Calculated properties

PBEsol predicts that ZrTiC2 [R-3m] has a density of states within about 0.2 eV of the Fermi level of 0.154 states/eV per atom and a mean Fermi velocity of 5.495 10⁵ m/s.
PBE gives a (001)-oriented slab of In (~13 Å thick, outermost In replaced by Sb) (remark: doubtful) a density of states within about 0.2 eV of the Fermi level of 0.498 states/eV per atom.